First-principles data

CdMgSSe [P3m1]
functional: r2SCAN
calculated band gap: 1.79 eV

pyrite-type GeN2 [Pa-3], at 10 GPa
functional: LDA
calculated band gap: 2.82 eV

AgGeV [P4/nmm, #129], fixed MgVGe cell
functional: HSE06
calculated band gap: 0.00 eV

delafossite CuInO$_{2}$ [R$\bar{3}$m, #166], uniaxial strain ε = -0.5% along [0001]
functional: r2SCAN-L
calculated band gap: 0.57 eV